Calculated properties

Within rev-vdW-DF2, cod adsorbed on Rh(211) (cod: 1,5-cyclooctadiene) is found to have a shortest C-Rh distance (adsorbate C, surface Rh) of 2.17 angstrom and a maximum C-C bond length within the adsorbate of 1.53 angstrom.